DFT results

- 4H-SiC (P63mc, #186), C–Mg complex (C(i)–Mg(Si)), 4H polytype, charge +1, spin 1/2, on the quasi-cubic site of Si, about Cs symmetry, nucleus: C with 4 Si at 1.87 to 1.90 Å, 4.27 Å from the atom with the most spin, mean of 2 alike: PBEsol on HSE06 geometries isotropic ¹³C hyperfine coupling a 11.5 MHz, axial ¹³C hyperfine coupling b (A∥ = a + 2b) 1.85 MHz, net spin on the atom (in its Voronoi cell) 0.018 electrons